Computed values

When monoclinic P21/c ZrO<sub>2</sub> with 9.38% cation-site Cd doping and 4.69% of O sites vacant for charge compensation (unstressed, disorder represented by a single Zr<sub>29</sub>Cd<sub>3</sub>O<sub>61</sub> quasirandom cell) is calculated with r2SCAN+rVV10, the mean Cd charge state from Bader partitioning, positive for electron loss is 1.33 e, the mean Zr charge state from Bader partitioning, positive for electron loss is 2.67 e and the mean O charge state from Bader partitioning, positive for electron loss is -1.34 e.